Crystal & Symmetry & Theory & Result \\
\hline
hexagonal Ga$_{3}$PdSc$_{3}$Si$_{2}$ & P$\bar{6}$2m & r2SCAN & Sc 3d orbital occupancy per atom 1.9; centre of gravity of the occupied Sc 3d states with respect to the Fermi energy -2.40 eV; Pd 4d orbital occupancy per atom 9.2; centre of gravity of the occupied Pd 4d states with respect to the Fermi energy -4.35 eV; Ga 4s orbital occupancy per atom 1.0; centre of gravity of the occupied Ga 4s states with respect to the Fermi energy -7.69 eV \\
tetragonal ZnCd$_{2}$MgTe$_{4}$ & I$\bar{4}$ & r2SCAN+rVV10 & Cd 4d orbital occupancy per atom 10; barycentre of the filled part of the Cd 4d band referenced to the valence band edge E$_{v}$ -8.18 eV; Zn 3d orbital occupancy per atom 10; barycentre of the filled part of the Zn 3d band referenced to the valence band edge E$_{v}$ -6.59 eV; Te 5s orbital occupancy per atom 1.9; barycentre of the filled part of the Te 5s band referenced to the valence band edge E$_{v}$ -10.68 eV \\
orthorhombic Ba$_{3}$Sb & Pnma & r2SCAN+rVV10 & Ba 5p orbital occupancy per atom 6.0; centre of gravity of the occupied Ba 5p states with respect to the Fermi energy -14.54 eV; Sb 5s orbital occupancy per atom 1.8; centre of gravity of the occupied Sb 5s states with respect to the Fermi energy -8.85 eV; Sb 5p orbital occupancy per atom 4.9; centre of gravity of the occupied Sb 5p states with respect to the Fermi energy -2.11 eV \\
cubic SnCu$_{6}$Y$_{12}$ & Im$\bar{3}$ & r2SCAN & Y 4d orbital occupancy per atom 2.1; centre of gravity of the occupied Y 4d states with respect to the Fermi energy -1.60 eV; Cu 3d orbital occupancy per atom 9.7; centre of gravity of the occupied Cu 3d states with respect to the Fermi energy -3.61 eV; Sn 5s orbital occupancy per atom 1.4; centre of gravity of the occupied Sn 5s states with respect to the Fermi energy -7.75 eV \\
orthorhombic CuScB & Cmcm & r2SCAN & Sc 3d orbital occupancy per atom 1.9; centre of gravity of the occupied Sc 3d states with respect to the Fermi energy -2.33 eV; Cu 3d orbital occupancy per atom 9.7; centre of gravity of the occupied Cu 3d states with respect to the Fermi energy -3.12 eV; B 2p orbital occupancy per atom 2.7; centre of gravity of the occupied B 2p states with respect to the Fermi energy -3.23 eV \\
hexagonal NiBaNaH$_{3}$ & P6$_{3}$/mmc & r2SCAN & Ba 5p orbital occupancy per atom 6.0; barycentre of the filled part of the Ba 5p band referenced to the valence band edge E$_{v}$ -13.39 eV; Ni 3d orbital occupancy per atom 9.2; barycentre of the filled part of the Ni 3d band referenced to the valence band edge E$_{v}$ -0.94 eV; H 1s orbital occupancy per atom 1.5; barycentre of the filled part of the H 1s band referenced to the valence band edge E$_{v}$ -4.52 eV \\
tetragonal GaZn$_{4}$Cu$_{5}$ & P4/mmm & r2SCAN & Ga 4p orbital occupancy per atom 2.8; centre of gravity of the occupied Ga 4p states with respect to the Fermi energy -4.59 eV \\
monoclinic GaTlF$_{4}$ & C2/c & r2SCAN & Ga 4p orbital occupancy per atom 0.6; barycentre of the filled part of the Ga 4p band referenced to the valence band edge E$_{v}$ -4.29 eV; F 2p orbital occupancy per atom 5.6; barycentre of the filled part of the F 2p band referenced to the valence band edge E$_{v}$ -2.79 eV \\